formula; symmetry; case; theory; result
ThVB₄; Cmmm, #65; -; PET-MAD-S 1.6 (machine-learned potential); min. optical phonon freq. at Γ (imag. as negative) 127.9 cm⁻¹
Si₂CSn; Pmm2, #25; -; PET-OMat-S (machine-learned potential); min. optical phonon freq. at Γ (imag. as negative) 137.0 cm⁻¹
B2 rubidium bromide; -; under uniaxial strain of +2.25% in the [110] direction; SevenNet-l3i5+D3(BJ) (machine-learned potential); min. optical phonon freq. at Γ (imag. as negative) 64.27 cm⁻¹
Ni₃Al (trinickel aluminide); Pm3̄m, #221; using the Ni₃Sb cell parameters; PET-OMat-S (machine-learned potential); min. optical phonon freq. at Γ (imag. as negative) 155.1 cm⁻¹
α-titanium; -; -; PET-OMat-S (machine-learned potential); min. optical phonon freq. at Γ (imag. as negative) 154.5 cm⁻¹
ordered Ga₀.₂₅Al₀.₇₅P; Cm, #8; using the GaAl₃As₄ cell parameters; DFT-PBEsol; "min. optical phonon freq. at Γ (imag. as negative) 100.5 cm⁻¹; orientationally averaged electronic relative permittivity ε_r,∞ 9.395; zero-frequency electronic refractive index (directional average) 3.065"
Sr₂NbAgO₆; Fm3̄m, #225; -; MACE-MPA-0 (machine-learned potential); min. optical phonon freq. at Γ (imag. as negative) -188.5 cm⁻¹
Pb2SnHfO6; P4/mmm; -; MACE-MPA-0 (machine-learned potential); min. optical phonon freq. at Γ (imag. as negative) -139.5 cm⁻¹
rock-salt TiN; Fm-3m; +1.5% biaxial strain in the (001) plane, other dimensions held; MEAM (force field); min. optical phonon freq. at Γ (imag. as negative) 421.3 cm⁻¹
Na2AuInP2; P-4m2; -; DFT-PBE; min. optical phonon freq. at Γ (imag. as negative) -90.53 cm⁻¹
KSe₃Cl; R3m, #160; -; DFT-PBEsol; min. optical phonon freq. at Γ (imag. as negative) -27.03 cm⁻¹
VFeB; P6̄2m, #189; -; MACE-MPA-0 (machine-learned potential); min. optical phonon freq. at Γ (imag. as negative) 136.5 cm⁻¹
BiSc₃Se₂Te₄; -; 2D slab; DFT-PBE; min. optical phonon freq. at Γ (imag. as negative) 38.10 cm⁻¹
CoNiCu2; Pmm2; -; MACE-MPA-0 (machine-learned potential); min. optical phonon freq. at Γ (imag. as negative) 66.76 cm⁻¹
half-Heusler LuPtBi; -; -; DFT-PBE; min. optical phonon freq. at Γ (imag. as negative) 111.9 cm⁻¹
Sb₂Te₃ (antimony(III) telluride); R3̄m, #166; -3% (0001) biaxial strain; DFT (LDA); min. optical phonon freq. at Γ (imag. as negative) 51.68 cm⁻¹
GaAl2P2As; Imm2; +4.5% shear strain between [001] and [100]; DFT-PBE; min. optical phonon freq. at Γ (imag. as negative) 98.53 cm⁻¹
RuNiCuAl; P4mm, #99; -; DFT-PBEsol; min. optical phonon freq. at Γ (imag. as negative) 173.0 cm⁻¹
BSb (boron antimonide); -; 2D slab; SevenNet-0 (machine-learned potential); min. optical phonon freq. at Γ (imag. as negative) 43.56 cm⁻¹
ordered AlP₀.₂As₀.₈; I4̄, #82; -1.5% (001) biaxial strain; DFT-PBE; min. optical phonon freq. at Γ (imag. as negative) 114.5 cm⁻¹
ordered Ba₀.₈₇₅Ca₀.₁₂₅ZrO₃; Pm3̄m, #221; -; rigid-ion Morse (force field); min. optical phonon freq. at Γ (imag. as negative) -47.58 cm⁻¹
thortveitite-type magnesium pyroarsenate; -; under biaxial strain of +3% in the (010) plane, other dimensions fixed; DFT-PBE; min. optical phonon freq. at Γ (imag. as negative) -93.63 cm⁻¹
Mg2Pb; Fm-3m; -3% uniaxial strain along [001]; DFT-PBEsol; min. optical phonon freq. at Γ (imag. as negative) 174.1 cm⁻¹
wurtzite ZnO; P63mc; -1.6% uniaxial strain along [1-100]; r2SCAN+D3(BJ)-ATM; min. optical phonon freq. at Γ (imag. as negative) 88.65 cm⁻¹
CsCl-type MgAg; -; +0.75% (111) biaxial strain; DFT-PBEsol; min. optical phonon freq. at Γ (imag. as negative) 201.6 cm⁻¹
InAl2; P-3m1; -; DFT-PBEsol; min. optical phonon freq. at Γ (imag. as negative) 36.02 cm⁻¹
antifluorite rubidium sulphide; Fm3̄m, #225; -3% (001) biaxial strain; DFT (LDA); "min. optical phonon freq. at Γ (imag. as negative) 85.44 cm⁻¹; orientationally averaged electronic relative permittivity ε_r,∞ 3.417"
SnZnO2; P3m1; -; revPBE; min. optical phonon freq. at Γ (imag. as negative) 49.53 cm⁻¹
ScTaO₄ (scandium tantalate); Cmc2₁, #36; -; SevenNet-0 (machine-learned potential); min. optical phonon freq. at Γ (imag. as negative) 69.34 cm⁻¹
ordered Ba₀.₅Sr₀.₅O; P4/mmm, #123; at a pressure of 12 GPa; DFT-PBEsol; "min. optical phonon freq. at Γ (imag. as negative) -98.72 cm⁻¹; orientationally averaged electronic relative permittivity ε_r,∞ 4.249"
MgGeN₂ (magnesium germanium nitride); R3m, #160; under biaxial strain of +1.5% in the (0001) plane, other dimensions fixed; PET-OMat-S (machine-learned potential); min. optical phonon freq. at Γ (imag. as negative) 157.9 cm⁻¹
tetragonal LaC2; I4/mmm; at 4 GPa; DFT-PBE; min. optical phonon freq. at Γ (imag. as negative) 293.4 cm⁻¹